- orthorhombic FeCoPtNi [No. 47]: DFT (PBEsol) theoretical density 12.84 g/cm^3, mean nearest-neighbor separation 2.543 Å, cell parameter a 3.583 Å, cell length b 3.609 Å, c-axis length 3.685 Å, average distance d$_{avg}$ from Pt to the 12 nearest atoms 2.564 Å
- IrPt [P-6m2], 3 + 3 superlattice: WC D(E) averaged from about 0.4 eV below to about 0.4 eV above E$_F$ 1.383 states/eV per atom